Simulation summary

O2/Au(111) (clean surface, strain ε = +4%); PET-MAD (a learned potential); dissociation barrier of O2 0.00 eV; energy of dissociative adsorption of O2 -2.19 eV